Simulation summary

compound & space group & method & remark & net moment [μB/atom] \\
\hline
Ba2Ir2Al & C2/c & r2SCAN & - & 0.00 \\
Zr$_3$AlCa$_2$N$_4$ & P6$_3$/mmc, No. 194 & r2SCAN & the magnetic order is undecided & 0.04 \\
NiAs-type NiBi & P63/mmc & r2SCAN & - & 0.00 \\
CdTa$_3$ & C2/m, No. 12 & r2SCAN & - & 0.00 \\
Pd$_3$Se$_6$S$_2$ & R$\bar{3}$, No. 148 & r2SCAN+rVV10 & - & 0.00 \\
Al$_3$SbTe$_3$ & P2$_1$, No. 4 & r2SCAN+rVV10 & - & 0.00 \\
Al$_3$Hf$_3$C$_5$ & P6$_3$/mmc, No. 194 & r2SCAN & - & 0.00 \\
sudburyite (PdSb) & P63/mmc & r2SCAN+rVV10 & - & 0.00 \\
Li2Sn3O7 & P-1 & r2SCAN+rVV10 & - & 0.00 \\
Nb4CoGa & Pm & r2SCAN & - & 0.00 \\
Sn$_7$Al$_5$Ti$_{18}$N$_9$ & P1, No. 1 & r2SCAN & - & 0.00 \\
BiSc$_2$Sb & R$\bar{3}$m, No. 166 & r2SCAN & - & 0.00 \\
GaY$_5$Te$_4$ & R$\bar{3}$m, No. 166 & r2SCAN+rVV10 & - & 0.00 \\
Hf$_2$TlS$_4$ & P2$_1$/m, No. 11 & r2SCAN & - & 0.00 \\
Au$_5$Ca$_6$ & Immm, No. 71 & r2SCAN & - & 0.00 \\
Sn$_4$HfMg$_3$I$_{18}$ & P3, No. 143 & HSE06 & - & 0.00 \\
IrMg$_2$Ge & P6$_3$/mmc, No. 194 & r2SCAN & - & 0.00 \\
V$_2$PaGe$_2$C & P4/mmm, No. 123 & r2SCAN & the magnetic order is undecided & 0.05 \\
Mo$_3$Nb$_2$O$_{14}$ & Pm, No. 6 & r2SCAN & - & 0.00 \\
PbW$_{12}$V & P4/nmm, No. 129 & r2SCAN & the magnetic order is undecided & 0.05 \\
LiMg$_5$Nb$_5$O$_{21}$S & P1, No. 1 & r2SCANh & - & 0.00 \\
InKH$_4$ & Pnma, No. 62 & r2SCAN & - & 0.00 \\
CsHf6Zr3N12 & C2/m & r2SCAN & - & 0.00 \\
Sc$_{12}$CsTe$_{15}$ & P$\bar{6}$2m, No. 189 & r2SCAN+rVV10 & - & 0.00 \\